Simulation summary

Ga3BP4 in R3m by GGA-PBEsol -> bulk modulus B 96 GPa
BeZnTeSe in Pmc21 by GGA-PBEsol -> bulk modulus B 62 GPa
TaZrMo2P4 in Amm2 by GGA-PBEsol -> bulk modulus B 201 GPa
Ti3SnN2 in P63/mmc by GGA-PBEsol -> bulk modulus B 178 GPa
Cs2RbK3TeS2Se3 in P1 by GGA-PBEsol -> bulk modulus B 15 GPa
NbVO5 in Pmn21 by HSE06+D3(BJ) -> bulk modulus B 124 GPa
W4Cu3 in P6/mmm by GGA-PBEsol -> bulk modulus B 270 GPa
Ta2Nb2CN in Pm by GGA-PBEsol -> bulk modulus B 262 GPa
Cs2Na2OAt2 in I4/mmm by HSE -> bulk modulus B 11 GPa
Cs2TlInCl4 in P2/m by LDA -> bulk modulus B 24 GPa
Pd2Ni in I4/mmm by SevenNet-l3i5 (machine-learned potential) (remark: doubtful: it relaxed to a cell whose proportions differ from the given one's by over 8%) -> bulk modulus B 187 GPa
ScNbO4 in C2/c by SevenNet-0 (machine-learned potential) -> bulk modulus B 137 GPa
ScZr2Si in I-4m2 by PET-OMAD-S (machine-learned potential) -> bulk modulus B 96 GPa
NiZn2Si in I-4m2 by GGA-PBEsol -> bulk modulus B 139 GPa
Li5Pd in P-62m by GGA-PBEsol -> bulk modulus B 28 GPa
Mg2Zn2Se3Te in Cm by MACE-MPA-0 (machine-learned potential) -> bulk modulus B 44 GPa